1. MgH2 (#194): DFT-r2SCAN total magnetic moment per atom 0.00 Bohr magnetons per atom